First-principles data

crystal	system	method	remark	result
SiOCH model surface of methylated a-SiO₂ (2.8 Si-CH₃/nm², 1.4 OH/nm²)	reaction Ru(dmbd)(CO)3 → Ru(dmbd)(CO)2* + CO (Ru(dmbd)(CO)3 = tricarbonyl(2,3-dimethylbutadiene)ruthenium), at a gas pressure of 10 Pa, in a 1.45 nm² simulation cell	transition-state theory on rev-vdW-DF2//r2SCAN+rVV10	this method missed its lab check on sticking probabilities; one patch of a glass that a learned potential made; the slab may have a lower form	activation energy of the reaction from the adsorbed state, from the local Arrhenius slope at 250 °C 1.54 eV; log10 of the rate constant from the adsorbed state in s⁻¹ at 250 °C -1.7; log10(k_rev/s⁻¹) at 250 °C 10.0; log10 of the probability of reaction per gas-surface collision at 250 °C -15.7
polar orthorhombic (space group No. 29) Hf₀.₅Zr₀.₅O₂ co-substituted with Y (12.5% of cation sites) and Ti (6.25% of cation sites) plus compensating O-site vacancies (3.12% of O sites)	σ = 0, single SQS configuration, Hf₁₃Zr₁₃Y₄Ti₂O₆₂	HSE	not checked against measurements; the polar phase is strongly distorted	lattice parameter a 5.219 Å; lattice constant b 5.092 Å; c lattice parameter 5.101 Å